DFT results

adsorbate-free Si(001)-(2x1), band of the Si-H stretch of SiH bonded to two Si and Sn (one mode per cell) at the reacting site after the step SiH4(g) → SiH3* + H* (at the two atoms of one dimer (bare Si and bare Sn)), A_cell = 2.4 nm² / r²SCAN+rVV10 (remark: the product may have lower forms) / mean length of the stretching bonds 1.492 Å / Cartesian force constant between the bond's two atoms (along the bond) 16.2 eV/Å²
bare α-quartz SiO2(0001), closed by siloxane bridges, band of the antisymmetric Si-O stretch of O bonded to Hf and two Si (the higher in wavenumber of 2 such; one mode per cell) at the reacting site after the step HfCl4 → HfCl3* + Cl*, A_cell = 1.4 nm² / r²SCAN+rVV10 (remark: the product may have lower forms) / mean length of the stretching bonds 1.629 Å / Cartesian force constant between the bond's two atoms (along the bond) 24.7 eV/Å² / share of the named motion in the band 72 %
β-Si3N4(0001) with NH2 and NH coverages of 6.0 and 6.0 nm⁻², band of the Si-N stretch of NH2 bonded to Si (mixed with the motion of the slab's own bonds; one mode per cell) at the reacting site after the step N-H* + SiMe2(NMe2)2 → N-SiMe(NMe2)2* + CH4, A_cell = 1.5 nm² / GGA-PBEsol (remark: the product may have lower forms) / mean length of the stretching bonds 1.729 Å
a-HfO2 surface at a coverage of 6.7 F atoms per nm², band of the antisymmetric Hf-F stretch of F bonded to two Hf (mixed with the skeletal bend at Hf bonded to five F and O; one mode per cell), A_cell = 1.2 nm² / rev-vdW-DF2 (remark: one small patch, and a learned potential made the glass) / mean length of the stretching bonds 2.126 Å